First-principles data

crystal & space group & system & method & remark & result \\
\hline
Ga$_{2}$AlP$_{3}$ (gallium aluminum phosphide) & Imm2, No. 44 & (100) facet, 5.8 Å thick film & DFT (LDA) & - & theoretical band gap 0.4 eV \\
Pt-Cu compound PtCu$_{3}$ & Pm$\bar{3}$m, No. 221 & - & DFT-PBEsol & doubtful & mean Fermi velocity 5.123 10⁵ m/s \\
AgTlTe (silver thallium telluride) & Pnma, No. 62 & - & HSE06@PBE & - & theoretical smallest direct gap 1.201 eV \\
BiSb3Se2Te4 & - & neutral Se vacancy (next to 2 Bi and 4 Sb) in a sheet, 20-atom cell & DFT-r2SCAN & - & theoretical widest gap near the Fermi level 0.472 eV; theoretical gap between filled and empty levels 0.373 eV \\
ZrTi3Si8 & C222 & neutral Si-on-Ti antisite (site 1 of 2), 24-atom cell & DFT-PBEsol & - & density of states within about 0.4 eV of the Fermi level 0.392 states/eV per atom \\
CdGeI$_{4}$ & Pm, No. 6 & - & PBE+D3(BJ) & - & volume 35 Å³/atom \\
(110) Zr$_{2}$CN surface & P4/mmm, No. 123 & 9.3 Å thick film & DFT-PBE & - & density of states within about 0.2 eV of the Fermi level 0.206 states/eV per atom \\
(100) ordered Hf$_{0.5}$Ti$_{0.5}$GaAs surface & C2, No. 5 & 4.4 Å thick film & DFT-PBEsol & - & mean distance to the nearest neighbour 2.594 Å; distance between the film's outermost nuclei 3.254 Å; shortest distance between two atoms 2.533 Å \\
LiSi$_{2}$N$_{3}$ & Cmc2$_{1}$, No. 36 & - & DFT-r2SCAN & doubtful: it includes the strain energy of another functional's geometry & formation energy -1.4 eV/atom \\
W$_{2}$B (tungsten boride) & I4/mcm, No. 140 & (101) facet, 9.1 Å thick film & DFT-PBE & - & mean distance to the nearest neighbour 2.330 Å; distance between the film's outermost nuclei 7.454 Å; shortest distance between two atoms 2.298 Å \\
hcp Ag & - & substitutional magnesium dopant, 1/36 substitution & DFT-PBE & doubtful & density of states within about 0.4 eV of the Fermi level 0.255 states/eV per atom \\
CdPbSTe & R3m & - & WC & - & theoretical widest gap near the Fermi level 0.203 eV; theoretical gap between filled and empty levels 0.203 eV \\
Ga$_{2}$NP & R3m, No. 160 & neutral phosphorus vacancy, 28-atom cell, chemical potentials of the pure elements & optB88-vdW & doubtful: it includes the strain energy of another functional's geometry & formation energy 0.3 eV \\
(11$\bar{2}$0) LiNbO3-type LiTaO$_{3}$ surface & - & 5.2 Å thick film & DFT-PBE & - & surface energy 0.9 J/m2 \\
ZnSnTe$_{3}$ (zinc tin telluride) & R3m, No. 160 & (11$\bar{2}$0) facet, 8.4 Å thick film & MACE-MPA-0 (machine-learned potential) & - & surface energy 0.0 J/m2 \\
BiSbSeTe$_{2}$ & - & substitutional bromine impurity at the tellurium site (next to 2 Bi and 1 Sb) in a sheet, 1/8 substitution & DFT-PBE & - & lattice constant a 4.273 Å; lattice constant b 7.576 Å; height between the outermost atoms 7.147 Å; mean distance from the doped site to its 3 nearest neighbours 3.082 Å; change in area per atom 1.793 % \\